FeI$_3$O$_9$ in P6$_3$ by PET-OMat-S (machine-learned potential) (remark: not the ground state) => mean atomic volume 16 Å³/atom
Ca$_3$Hf$_3$Cd$_2$C$_2$ in P$\bar{4}$m2, +3% biaxial strain in (001), no Poisson relaxation by r²SCAN => ⟨d$_{NN}$⟩ 2.553 Å, shortest C–X distance (X in the first shell) 2.183 Å, maximum first-shell C–neighbour separation r$_{max}$ 2.670 Å
ordered In$_{0.5}$Al$_{0.5}$Sb in P$\bar{4}$m2, -1.5% (001) biaxial strain by GGA-PBE => lowest zone-centre optic mode frequency (negative when imaginary) 39.02 cm⁻¹
InGaAlN3 in P3m1 by SevenNet-l3i5 (machine-learned potential) => lowest zone-centre optic mode frequency (negative when imaginary) 95.35 cm⁻¹
BaCuF4 in Cmc21, -1% uniaxial strain along [100] by r²SCAN => density of states within about 0.4 eV of the Fermi energy 0.333 states/eV per atom
ordered Hf$_{0.6}$Zr$_{0.4}$N in C2/m, +3% (001) biaxial strain by SevenNet-l3i5 (machine-learned potential) => ΔE vs. the undeformed cell 29.00 meV/atom, direction-averaged in-plane stress σ$_{ip}$ (positive for tension) 12.45 GPa
InOCl, sheet by GGA-PBE => EA 4.8 eV
AgCrVO5 in Pmn21 by PBE+U => net spin moment 0.2 μB per atom
TiSiC$_2$ in P3m1 by PET-OMat-S (machine-learned potential) => lowest zone-centre optic mode frequency (negative when imaginary) 97.47 cm⁻¹
T′-La2CuO4 in I4/mmm by GGA-PBE (remark: doubtful) => density of states within about 0.2 eV of the Fermi energy 0.125 states/eV per atom
VSnS$_3$Se in P3m1, applied [11$\bar{2}$0]–[1$\bar{1}$00] shear of +2.4% by PBE+D3(BJ) => ⟨d$_{NN}$⟩ 2.478 Å, shortest Se–X distance (X in the first shell) 2.533 Å, maximum first-shell Se–neighbour separation r$_{max}$ 2.565 Å
SrZrPd$_2$Bi$_2$ in R3m by PET-OMAD-S (machine-learned potential) => mean atomic volume 25 Å³/atom